First-principles data

gas-phase dissociative electron attachment e⁻ + In(EtCp)Me2 → In(EtCp)Me + CH3⁻ | r²SCAN-D4//ωB97X-D3(BJ) (remark: not checked against measurements) | thermodynamic threshold energy at 0 K: 2.37 eV
gas-phase electron–GaO(OH) collision process yielding the Ga(OH)⁺ fragment ion, a neutral O atom and 2 free electrons | r²SCAN-D4//ωB97X-D3(BJ) (remark: not checked against measurements) | thermodynamic threshold energy at 0 K: 12.88 eV
HfSiO4 [I41/amd], vacancy of O next to interstitial H, charge -1, C1 symmetry, local vibrational mode: the highest of 2 | r2SCAN | mode kinetic energy fraction on the defect H: 0.97 | polar angle θ of the displacement relative to c (defect H): 75 °
the gas-phase dissociation SnHMe2⁺ → SnMe2 + H⁺ | ωB97M-V//ωB97X-D3(BJ) (remark: not checked against measurements) | E_diss at 0 K: 8.75 eV